First-principles data

Formula & Symmetry & System & Functional & Remark & Result \\
\hline
orthorhombic ScSF & Pnma, orthorhombic & - & r²SCAN & - & density 3.282 g/cm³; mean distance to the nearest neighbour 2.284 Å; lattice constant a 6.177 Å; lattice constant b 3.677 Å; lattice constant c 8.557 Å; mean distance from the Sc site to its 3 nearest neighbours 2.166 Å \\
rhombohedral Sb$_{2}$Se$_{2}$Te & R3m, rhombohedral & uniaxial [1$\bar{1}$00] strain of +1.2% & r2SCAN+D3(BJ) & without LO-TO splitting & highest zone-center phonon 194 cm-1 \\
rhombohedral NaLiSn$_{2}$I$_{6}$ & R3, rhombohedral & - & HISS+SOC & without LO-TO splitting & highest zone-center phonon 183 cm-1 \\
rhombohedral MgZn$_{2}$Sn$_{2}$Se$_{5}$ & R3m, rhombohedral & - & r²SCAN & - & lowest optical phonon at the zone centre (negative if imaginary) -48.45 cm⁻¹ \\